DFT results

Sc4Fe2InAl (space group Pmmm), +2.4% biaxial strain in the (010) plane, other dimensions held by PBE (remark: doubtful) → near-Fermi-level density of states (DOS, window half-width ≈ 0.2 eV) 0.399 states/eV per atom
HfZrSnS6 (space group P3m1), +2.25% biaxial strain in the (0001) plane by PBE+D3(BJ) → ΔE vs. the undeformed cell 10.42 meV atom⁻¹, direction-averaged in-plane stress σip (positive for tension) 3.337 GPa